- MgTiTeO6 (P-31c): r2SCAN basal-plane hole effective mass 7.9 m_0, effective hole mass along the crystallographic c axis 2.9 m_0
- ScYN2 (R-3m): r2SCAN basal-plane hole effective mass 0.53 m_0, effective hole mass along the crystallographic c axis 0.51 m_0
- CaCo(AsO4)(OH) (P212121): r2SCAN+U hole effective mass along a 1.1 m_0
- Ga2MgSiN4 (I-42m): r2SCAN basal-plane hole effective mass 1.6 m_0, effective hole mass along the crystallographic c axis 0.83 m_0